amorphous InGaZnO₄ quenched at 3 K/ps, O atom (bonded to 2 In and 1 Ga; 3.92 Å from the defect) at interstitial H (charge -1; as H on metal; nearest metals Zn at 1.7 Å, In at 2.0 Å, Ga at 2.4 Å, Zn at 3.0 Å and Ga at 3.1 Å) by HSE06 on r2SCAN geometries (remark: such values missed their lab check; a learned potential made the glass; usually not the lowest form at this charge; the sign means little, as η is near 1) -> ¹⁷O quadrupolar coupling constant C_Q 4.88 MHz